[PBEsol ΔSCF on r²SCAN+rVV10 geometries] OH-terminated m-HfO₂(001) (7.6 bridging OH nm⁻²), C atom (bonded to 2 O, and to O of the surface) of intact adsorbed CO2, adsorption density 0.95 nm⁻² (remark: not checked against measurements; a bond of the surface opens): C 1s chemical shift referenced to the carbon atom bonded to 2 O in the free CO₂ molecule = -3.33 eV
[RPBE//r²SCAN+rVV10] amorphous Si3N4 with 4.3 F and 4.3 NH per nm², etch step (*N)3SiF + HF(g) + NH3(g) → (*N)2SiF2 + *NH + NH3(g) (HF breaking the Si-N back bond, with NH3 as the proton's relay), at the Si that starts bonded to F at 1.58, N at 1.73, N at 1.77 and N at 1.80 Å, whose 1.80 Å bond breaks, 1.16 nm² cell (remark: not checked against measurements; its edge-sharing tetrahedra may be unusually reactive; one patch of a glass that a learned potential made; one site of one small amorphous model; the surface is metastable, as it has a lower form): ΣE(isolated products) − ΣE(isolated reactants) = -1.57 eV, adsorbed product complex energy with respect to the isolated reactants = -1.74 eV, desorption energy of the gas-phase product = 0.18 eV
[LDA on r²SCAN+rVV10 geometries] polar o-phase (Pca21) Hf₀.₅Zr₀.₅O₂ (111) layer between two grounded Rh (111) contacts, 6 cation planes thick, ordered alloy, fcc Rh strained to fit the film, abrupt single-domain model, polarization counted from cubic fluorite, with 1 O removed for each outermost cation at its top interface (remark: not checked against measurements): Φ_Bn(P↑) − Φ_Bn(P↓), averaged over both interfaces = -0.21 eV, energy difference between the two polarisation directions (upward minus downward) = 0.41 J m-2
[PBEsol] single Co adatom on Mo(110) with Cr in a quarter of its top layer (remark: the program warned about an electronic state; functionals disagree on its spin; the added element's arrangement is assumed): adatom–surface-atom exchange energy = 0.820 eV
[G0W0@ωB97X-D3(BJ)//ωB97X-D3(BJ)] gaseous Hf(NMe2), name: (dimethylamido)hafnium (remark: not checked against measurements): binding energy of occupied level 7 counted down from the HOMO, degenerate levels counted once = 14.1 eV, binding energy of occupied level 8 counted down from the HOMO, degenerate levels counted once = 15.3 eV, binding energy of occupied level 9 counted down from the HOMO, degenerate levels counted once = 15.8 eV, binding energy of occupied level 10 counted down from the HOMO, degenerate levels counted once = 15.9 eV, binding energy of occupied level 11 counted down from the HOMO, degenerate levels counted once = 20.1 eV, binding energy of occupied level 12 counted down from the HOMO, degenerate levels counted once = 23.1 eV
[HSE06//r²SCAN+rVV10] H-passivated Ge(110) slab, one H per top Ge atom, with 4.4 HF per square nanometre adsorbed on it, 1.36 nm² slab cell (remark: a rebuilt layer, which a real surface needn't reach; r2SCAN+rVV10 missed its lab check on level shifts): modification-induced vacuum level shift, measured against the potential deep inside the slab = 0.57 eV
[LAK on r²SCAN geometries] bulk AlSb (F-43m) in which 1.56% of the aluminum sites are occupied by magnesium (impurity density 2.7×10²⁰ cm⁻³), periodic dopant array, charge state q = 0, cell fixed to the undoped r2SCAN+rVV10 lattice, no SOC (remark: the same calculation in HSE06 missed its lab check): calculated ΔE_g on doping (host-like band edges) = -0.026 eV
[ωB97X-D3(BJ)] intermediate formed when PtHCl(CO)₂ undergoes gas-phase ligand exchange with SiH₄ to yield PtH₂(CO)₂ and SiH₃Cl, singlet state, reacting bonds present: old Pt–Cl and new Pt–H only: Pt–Cl distance (bond broken in the reaction) = 2.40 Å, Pt-Cl Mayer bond order (bond broken by the reaction) = 0.61, Si–H distance (bond broken in the reaction) = 2.74 Å, Si-H Mayer bond order (bond broken by the reaction) = 0.06, Pt–H distance (bond formed in the reaction) = 1.57 Å, MBO(Pt–H) for the bond formed during the reaction = 0.80
[DLPNO-CCSD(T)/CBS//B3LYP-D4 plus ωB97M-V/SMD solvation] Si–O bond cleavage in SiF₃-OSiH₃ (a cluster model of SiO₂) by F⁻ in aqueous solution, etchant at 1 mol/L, no additional explicit waters, associative path (remark: this method missed its lab check; the change with temperature is unreliable; rough, as its top isn't a saddle; with so few waters the barrier may be far off): log10 of the per-bond transition state theory rate in s⁻¹ at 80 °C in 1 M etchant = -8.1
[PBE0-D3(BJ) on r²SCAN+rVV10 geometries] a-GeS₂, one HCl molecule, lowest-energy site in one cell, centered 3.56 Å from the nearest atom of the pristine glass, shortest contact H–S 2.37 Å (remark: not checked against measurements; a learned potential made the glass; for the intact gas, which may also react with the glass): solution energy E_sol (gas-phase reference, negative = bound) = -0.47 eV
[rev-vdW-DF2//r²SCAN+rVV10] SF6 adsorbed on bare Cu2O(111), coverage 0.81 per nm², reacted: split into SF3 (unbound) and 3 × F (on Cu), 3 S-F bonds opened (remark: not checked against measurements; other products may be lower): reactive adsorption energy from the gas (negative if exothermic) = -2.47 eV
[r²SCAN-D4//ωB97X-D3(BJ)] gaseous V(NtBu)H3, name: (tert-butylimido)trihydridovanadium (remark: not checked against measurements; lacks the spin-orbit correction): ionization energy (adiabatic, cation rearranged) = 6.77 eV